Task: estimate the DFT (r2SCAN) result for the (100) surface of PtB (space group I4/mmm) (3.8 Å film) (remark: doubtful).
Answer: density of states within about 0.2 eV of the Fermi level 0.418 states/eV per atom

Task: estimate the DFT (r2SCAN) result for a (100)-oriented surface of IrCr (space group Cmmm, orthorhombic) (film thickness 5.7 Å) (remark: doubtful).
Answer: density of states within about 0.2 eV of the Fermi level 0.784 states/eV per atom, spin polarisation near the Fermi level -4.92 % and largest spin moment on one atom 3.151 μB

Q: What does hybrid DFT (HSE06) give for a (010)-oriented surface of CoZr2S4 (space group Cm, monoclinic) (film thickness 5.4 Å)?
A: The calculated band gap is 0.00 eV.

Task: estimate the DFT (r2SCAN) result for a (110)-oriented surface of NiRu2GeSi2 (space group P4/mmm, tetragonal) (film thickness 8.4 Å).
Answer: density of states within about 0.2 eV of the Fermi level 0.447 states/eV per atom

Task: estimate the DFT (r2SCAN) result for VLaOSe2 (space group C2/m, monoclinic).
Answer: shortest distance between two atoms 1.979 Å

Q: What does DFT (PBEsol) give for Sr4CdO5 (space group C2/m, monoclinic)?
A: The energy of formation is -2.47 eV per atom.

Q: What does DFT (r2SCAN) give for a (010)-oriented surface of LiP (space group P21/c, monoclinic) (film thickness 7.4 Å)?
A: The surface energy is 0.78 J/m².

Task: estimate the HSE03 result for a substitutional F impurity at the O site (F_O) (next to 2 Cu and 1 V) in V2Cu2MgO8 (space group C2/m, monoclinic) (1-in-16 replacement) (remark: not the ground state).
Answer: net spin moment of the cell 3 μB and largest spin moment on one atom 0.738 μB

Q: What does MACE-MPA-0 (machine-learned potential) give for a neutral In-on-Sc antisite (In_Sc) (site 1 of 4) in InSc7N8 (space group Pmmm, orthorhombic) (32-atom simulation cell, with respect to the elemental phases)?
A: The defect formation energy is 4.50 eV.

Task: estimate the DFT-LDA result for CdY2Ge2 (space group P4/mbm, tetragonal).
Answer: density of states within about 0.4 eV of the Fermi level 0.326 states/eV per atom

Q: What does optB88-vdW give for Sr2N2F (space group C2/c, monoclinic)?
A: The density of states within about 0.2 eV of the Fermi level is 0.334 states/eV per atom.

Task: estimate the hybrid DFT (HSE06) result for Y substituting for Sc in ScInGe2O7 (space group C2) (1 in 4).
Answer: substitution energy -0.31 eV